First-principles data

Crystal & Symmetry & System & Functional & Remark & γ$_{surf}$ [J m⁻²] \\
\hline
gallium vanadium oxide GaVO$_4$ & P$\bar{1}$, #2 & (001) facet & r²SCAN & - & 0.6 \\
Cs2CuVTe4 & Fddd & (013) surface & r2SCAN+rVV10 & - & 0.2 \\
zinc oxide ZnO & Immm, #71 & (110) facet & r²SCAN & may be polar & 0.8 \\
intermetallic Lu$_3$Ru$_2$In(132) & Cmcm, #63 & - & r2SCAN+rVV10 & - & 1.7 \\
Zr2Sn2SbTe & P4/nmm & (001) surface & r²SCAN & - & 0.4 \\
lithium chromium fluoride LiCrF$_6$ & P$\bar{1}$, #2 & (010) facet & r2SCAN+U+rVV10 & - & 0.2 \\
Ir3Sn7 & Im-3m & (321) surface & r²SCAN & - & 0.9 \\
Bi$_{23}$MoAs$_7$Te$_{24}$Se(110) & Cm, #8 & - & r2SCAN+rVV10 & - & 0.4 \\
intermetallic Mg$_2$RhGa(311) & Fm$\bar{3}$m, #225 & - & r2SCAN+rVV10 & perhaps lowered by a distortion & 1.0 \\
molybdenum nitride Mo$_5$N$_3$ & P6$_3$/mmc, #194 & (10$\bar{1}$8) facet & r²SCAN & - & 2.6 \\
intermetallic AcAl$_3$(150) & Cmcm, #63 & - & r²SCAN & - & 1.0 \\
Ti2Mo2GaC3 & P63/mmc & (10-10) surface & r²SCAN & - & 2.1 \\
δ′-LiAl$_3$(110) & - & - & r²SCAN & - & 0.9 \\
hafnium titanium nitride HfTi$_2$N$_3$ & P6$_3$/mmc, #194 & (10$\bar{1}$2) facet & r²SCAN & - & 2.2 \\
MgNbO3 & P-1 & (111) surface & r²SCAN & - & 1.1 \\
lanthanum oxide La$_2$O$_3$ & C2/m, #12 & (40$\bar{3}$) facet & r²SCAN & - & 0.7 \\
SnCl4 & P21/c & (110) surface & r2SCAN+rVV10 & - & 0.1 \\
chromium rhodium oxide Cr$_2$RhO$_6$ & Cmmm, #65 & (010) facet & r²SCAN & - & 1.2 \\
Rb$_3$Ca$_2$SbO$_6$(20$\bar{1}$) & C2/m, #12 & - & r²SCAN & - & 0.7 \\
Sr$_2$GaMoO$_5$N(221) & Cc, #9 & - & r²SCAN & - & 0.6 \\
rhodium germanide Rh$_5$Ge$_3$ & R$\bar{3}$m, #166 & (10$\bar{1}$7) facet & r²SCAN & - & 1.7 \\
Zn$_6$In$_5$GaAs$_6$Te$_6$(100) & Pmm2, #25 & - & r2SCAN+rVV10 & - & 0.6 \\
ordered MgIn$_{0.25}$Ga$_{1.75}$Te$_4$(100) & P$\bar{4}$, #81 & - & r²SCAN & may be polar & 0.5 \\
Ba$_7$Ge$_2$S$_6$(010) & Imm2, #44 & - & r²SCAN & - & 0.4 \\
magnesium tantalum molybdenum nitride Mg$_2$Ta$_2$Mo$_3$N$_8$ & Cmcm, #63 & (010) facet & r²SCAN & - & 2.5 \\
thallium tungsten oxide Tl$_2$WO$_4$ & C2/m, #12 & (40$\bar{1}$) facet & r2SCAN+rVV10 & - & 0.2 \\
GaTeI(11$\bar{2}$1) & P3m1, #156 & - & r2SCAN+D4 & - & 0.3 \\
LaPtN & P42/mmc & (102) surface & r²SCAN & perhaps lowered by a distortion & 0.9 \\
Zr$_9$O$_2$N$_4$(11$\bar{2}$1) & P$\bar{3}$c1, #165 & - & r²SCAN & - & 2.3 \\
copper indium germanide Cu$_6$InGe & P4/mmm, #123 & (001) facet & r²SCAN & - & 1.2 \\
lithium zinc indium sulfide LiZn$_3$InS$_5$ & I$\bar{4}$, #82 & (111) facet & r2SCAN+rVV10 & - & 0.8 \\
Be5Sb2Te4 & I41/amd & (100) surface & r2SCAN+rVV10 & - & 0.7 \\